Calculated properties

formula, space group, system, theory, ρ [g cm⁻³], cohesive energy per atom [eV/atom], DOS at the Fermi level [per eV per atom]
Ga5Hf11O22 (gallium hafnium oxide), "Pc, No. 7", spin polarisation off, r²SCAN, 9.28, 7.09, 0.041